According to HISS, substitutional Mo on the Hf site (Mo_Hf) in m-HfO2 (total spin moment of 2 μB in the -2 charge state and 1 μB in the -3 charge state) (remark: one charge is never the lowest (negative U); the carrier changes its orbital on the way; one charge would lose its carrier to a band; from an extrapolated curve; such barriers missed their lab check, and real ones can be far lower) has a classical electron capture barrier at charge -2 from the configuration coordinate diagram of 0.41 eV and a Marcus electron-capture barrier, q = -2 of 0.38 eV.